Computed values

TaCo4Ag [F-43m], neutral Ag-on-Ta antisite defect, 24-atom host supercell | r²SCAN | mean outward displacement of first-shell atoms from the defect site: 0.015 angstrom | largest displacement of a host atom: 0.020 angstrom
Ti2Pt2SSe7 [P3m1], neutral S-on-Se antisite defect (site 4 of 7), 36-atom host supercell | r²SCAN+D3(BJ) | mean outward displacement of first-shell atoms from the defect site: -0.040 angstrom | largest displacement of a host atom: 0.045 angstrom
Y3GeTe2 [Immm], neutral vacancy on the Y sublattice (site 2 of 2), 30-atom host supercell | r²SCAN | mean outward displacement of first-shell atoms from the defect site: -0.011 angstrom | largest displacement of a host atom: 0.087 angstrom
SnGe6Si [Cm], neutral vacancy on the Si sublattice, 32-atom host supercell | r²SCAN | mean outward displacement of first-shell atoms from the defect site: -0.223 angstrom | largest displacement of a host atom: 0.340 angstrom
HfSn2GeO8 [P-4m2], neutral vacancy on the O sublattice (next to 1 Ge and 2 Sn), 24-atom host supercell | HSE06 | mean outward displacement of first-shell atoms from the defect site: -0.049 angstrom | largest displacement of a host atom: 0.506 angstrom
Pd5Ag4 [I4/mmm], neutral Ag-on-Pd antisite (next to 6 Ag and 6 Pd), 27-atom cell | r²SCAN | mean outward displacement of first-shell atoms from the defect site: 0.010 angstrom | largest displacement of a host atom: 0.015 angstrom
Zr2Ir2CoNiAl2 [P-4m2], neutral vacancy on the Co sublattice, 32-atom host supercell | r²SCAN | mean outward displacement of first-shell atoms from the defect site: -0.039 angstrom | largest displacement of a host atom: 0.104 angstrom
In2Al4P5Sb [P3m1], neutral P-on-In antisite defect (next to 4 P), 36-atom host supercell | r²SCAN | mean outward displacement of first-shell atoms from the defect site: -0.093 angstrom | largest displacement of a host atom: 0.168 angstrom